First-principles data

According to HSE06-D3(BJ)//r2SCAN+rVV10 with a ωB97M-V cluster correction, the reaction OH* + tBuOH → OtBu* + H2O (surface group's replacement) on α-cristobalite SiO2(101) with 4.9 single silanols per nm² (1.63 nm² cell) (remark: not checked against measurements) has an adsorption energy before reaction (negative if bound) of -0.94 eV, a reaction energy (from the separated reactants to the separated products) of -0.19 eV, a reaction energy (from the separated reactants to the adsorbed products, before desorption) of -0.81 eV and a desorption energy of the gaseous product of 0.62 eV.